First-principles data

* orthorhombic Cu2CaO2 [Pnma, #62], (103) face: DFT-r2SCAN (remark: perhaps lowered by a distortion) γ_surf 0.99 J/m^2
* monoclinic AlCd2AgS4 [Cm, #8], (31-3) face: DFT-r2SCAN γ_surf 0.44 J/m^2